DFT results

a-Al2O3 slab with 7.2 surface OH per nm², reaction HfCp(OMe)3 → Hf(C5H5)(OMe)2* + OMe* (HfCp(OMe)3 = (cyclopentadienyl)trimethoxohafnium), surface cell area 1.11 nm², p = 10 Pa | transition-state theory on optB88-vdW//r2SCAN+rVV10 (remark: r2SCAN+rVV10 missed its lab check on sticking probabilities; a lower path may exist; crowded by its periodic images; one patch of a glass that a learned potential made; the slab has a lower form; with estimated vibrations) | base-10 logarithm of the unimolecular rate constant from the adsorbed state in s⁻¹ at 250 °C: 6.9